Computed values

CCSD(T) embedded in RPA+ predicts that Laᵢ migration in SiC (3C, q = +3) (remark: The region's orbitals weren't clearly set apart from the rest in both structures, so the two regions may not be alike; this method missed its lab check) has an Em (3D) of 3.20 eV.
CCSD(T) embedded in RPA+ gives Al migration by the interstitial mechanism in HfO2 (monoclinic, charge +3) (remark: this method missed its lab check) a barrier height for (1 0 0) in-plane migration of 2.61 eV.
HSE06 predicts that Cᵢ migration in BN (hexagonal, q = 0, unpaired electrons: 2) (remark: this method missed its lab check) has a barrier height for (0 0 1) in-plane migration of 0.83 eV.
RPA+ on r2SCAN's orbitals gives Inᵢ migration in AlN (wurtzite, q = +3) (remark: r2SCAN's barrier changed by +0.38 eV from the smaller supercell to the larger, so it may not be converged in the cell's size; In r2SCAN a form with the displaced host atom further from the guest, or the host further rearranged, lies up to 0.3 eV below the lowest compact form; this method missed its lab check) a barrier height for (0 0 1) in-plane migration of 2.01 eV.
r2SCAN predicts that Mgᵢ migration in GaP (F4̄3m) (zinc-blende, q = +2) has an Em (3D) of 1.03 eV.